First-principles data

- substitutional P on Si site 1 of plane 5, with 4 Si nearest neighbors, in sample 1 of an amorphous Co0.50Si0.50 contact to Si: r2SCAN meta-GGA dopant-induced volume change -1.66 Å3, remaining energy difference once the dopant is removed 0.00066 eV, magnitude of the volume change remaining once the dopant is removed 0.12 Å3
- Al for Si in plane 4 (site 8, with 4 Si as neighbours) at a contact of amorphous Ti0.50Si0.50 on Si, wide sample 7: r2SCAN meta-GGA dopant-induced volume change 2.28 Å3, remaining energy difference once the dopant is removed 0.00073 eV, magnitude of the volume change remaining once the dopant is removed 0.24 Å3
- In for Si in plane 2 (site 2, with 2 Ge and 2 Si as neighbours) at a contact of amorphous Ni0.50(Si,Ge)0.50 on Si0.5Ge0.5, sample 1: r2SCAN meta-GGA dopant-induced volume change 4.55 Å3, remaining energy difference once the dopant is removed -0.0014 eV, magnitude of the volume change remaining once the dopant is removed 0.43 Å3
- P_i in the a-Ti0.50(Si,Ge)0.50 layer of a contact to Si0.5Ge0.5 (site 1, coordination 1 Ti + 2 Ge + 4 Si, sample 14): r2SCAN meta-GGA dopant-induced volume change 11.6 Å3, remaining energy difference once the dopant is removed 0.00040 eV, magnitude of the volume change remaining once the dopant is removed 0.10 Å3